Calculations on LiRh2Ge (Fm-3m, cubic) with r2SCAN + Boltzmann transport with electron-phonon scattering (remark: this method missed its lab check) yield a phonon-limited resistivity at 295 K of 3.44 μΩ cm and an electron mean free path at 295 K, as ρλ over the phonon-limited resistivity of 31.9 nm.